DFT results

Task: estimate the r²SCAN result for a sheet of InGaSe2.
Answer: electron effective mass m* 0.17 m_e

Q: What does GGA-PBE give for KAuF4 (space group I4/mcm)?
A: The electron effective mass m* is 3.32 m_e.

Q: What does r2SCAN+D3(BJ) give for the zirconium chloride ZrCl₄ (space group P2/c, #13) (at 6 GPa)?
A: The electron effective mass m* is 1.25 m_e.

Task: estimate the LDA result for Li2NbTaO6 (space group R3) (remark: doubtful).
Answer: electron effective mass m* 3.27 m_e